Ca2Ti2SO5 [Fmm2] | HSE06 hybrid DFT | mass density: 3.412 g/cm^3 | mean nearest-neighbour distance: 1.975 Å | a-axis length: 7.064 Å | length of lattice vector b: 8.557 Å | unit-cell edge length c: 9.272 Å | O–neighbour distance averaged over the 2 closest atoms: 1.978 Å
TiTaNbMo5 [Immm] | r2SCAN meta-GGA | mass density: 10.29 g/cm^3 | mean nearest-neighbour distance: 2.759 Å | Ta–neighbour distance averaged over the 8 closest atoms: 2.759 Å | Nb–neighbour distance averaged over the 8 closest atoms: 2.759 Å